Calculated properties

Q: What does r²SCAN give for an erbium-for-cerium substitution in ceria (CeO2) [Fm-3m]?
A: The number of unpaired non-4f electrons (q = +2) is 1, the number of unpaired non-4f electrons (q = +1) is 0.0 and the number of unpaired non-4f electrons (q = -1) is 0.0.